Simulation summary

DFT-r2SCAN predicts that TlSe-type In0.5Ga0.5Se has a cell volume per atom of 26 Å³ per atom.
DFT-PBEsol gives a neutral Mg vacancy in Ba2Mg3Ag (R-3m) (24-atom cell) a N(E) within ~0.4 eV of E_F of 0.880 states/eV per atom.
DFT-r2SCAN gives As_Sb (site 1 of 2) in In5AlP4Sb2 (P3m1) (1 in every 6 substituted) a lattice constant a of 4.252 Å, a c-axis length of 21.00 Å, an average distance from the impurity site to the 4 nearest atoms of 2.598 Å and a volumetric strain based on volume per atom of -1.268 %.
BLYP predicts that the (110) surface of Nb5S2 (I4/mmm) (7.1 Å film) (remark: doubtful: it includes the strain energy of another functional's geometry) has a surface formation energy of 1.1 J m-2.
PBEsol+DMFT predicts that the (110) surface of FeSi2 (P4/mmm) (7.6 Å film) has a maximum dynamically screened moment of a d shell in the paramagnetic state of 0.348 μ_B, a max. d-shell μ_inst of 1.668 μ_B and a m*/m_band of 1.311.
DFT-HSE06 predicts that Zn substituting for Nb (12-fold site) in Nb5Te4 (I4/m) (1 in 25) has an energy of substitution of 1.7 eV.
SOGGA predicts that YNiIn2 (Cmcm) has a N(E) within ~0.4 eV of E_F of 0.479 states/eV per atom.
HISS gives Rb2KTeH (P4/mmm) a computed largest energy gap near the Fermi level of 3.481 eV and a computed HOMO-LUMO gap of 3.481 eV.
HISS gives the (010) face of O′3-type Na3SbCo2O6 (9.1 Å thick) a largest local magnetic moment (spin contribution) of 2.711 μ_B.
HISS predicts that the (11-20) face of La2Ni3Ge (P-6m2) (6.1 Å thick) has a work function Φ of 3.4 eV.
DFT-HSE06 gives neutral Ni_Gd in GdNi2O4 (I4_1/a) (supercell size: 28 atoms, reference: pure elements) (remark: doubtful: it includes the strain energy of another functional's geometry) an E_f of 7.8 eV.
DFT-HSE06 gives YAlNb2O8 (C2) a computed bandgap of 4.2 eV.
DFT-HSE06 gives a neutral Se vacancy (site 7 of 8) in TiSn2PtSe8 (P3m1) (36-atom cell, from the pure elements) (remark: doubtful: it includes the strain energy of another functional's geometry) an E_f of 1.2 eV.
r2SCAN+rVV10 gives Ru_Fe (site 3 of 3) in Fe3PdNi4 (Pmma) (1 in every 12 substituted) a N(E) within ~0.4 eV of E_F of 0.668 states/eV per atom, a degree of spin polarisation around E_F of -54.89 %, a total magnetization of the cell of 47.13 μ_B and a largest local magnetic moment (spin contribution) of 3.193 μ_B.
DFT-HSE06 gives neutral V_O (next to 3 Mg and 1 Sn) in ordered Mg2Sn0.5Si0.5O4 (C2/m) (supercell size: 28 atoms, reference: pure elements) an E_f of 4.6 eV.
DFT-HSE06 gives B2CS (I-42d) a computed largest energy gap near the Fermi level of 2.232 eV and a computed HOMO-LUMO gap of 2.232 eV.